First-principles data

Task: estimate the r²SCAN ΔSCF result for a Ga atom (with a share of the trapped electrons; neighbours O at 1.81, 1.91 and 1.96 Å; nearest metal In at 2.60 Å; 1.54 Å from the defect) at an O vacancy (charge 0; the missing O was bonded to 1 In and 2 Ga; nearest metals Ga at 1.5 Å, In at 1.7 Å, Ga at 2.5 Å, Zn at 3.3 Å and In at 3.4 Å) in low-density amorphous structure of InGaZnO₄ at 5.53 grams per cubic centimetre (remark: not checked against measurements; a learned potential made the glass).
Answer: core-level Ga 2p binding-energy shift (relative to its element's mean in the defect-free film) -0.86 eV

Task: estimate the LAK ΔSCF on r²SCAN geometries result for a Ga atom (with a share of the trapped electrons; neighbours O at 1.92, 1.97, 2.00 and 2.10 Å; nearest metal Ga at 2.43 Å; 5.37 Å from the defect) at interstitial H (charge -1; as a hydroxyl; nearest metals Ga at 2.4 Å, Ga at 2.4 Å, Ga at 2.5 Å, Ga at 2.8 Å and Ga at 3.2 Å) in Ga₂O₃ in the amorphous phase (remark: not checked against measurements; a learned potential made the glass; metals trap two of the electrons, and in HSE06 such forms are almost never as stable as charge +1; includes a lasting rearrangement of the glass; without the cell's charged background, about 0.2 eV higher per unit of positive charge).
Answer: core-level Ga 2p binding-energy shift (relative to its element's mean in the defect-free film) -0.80 eV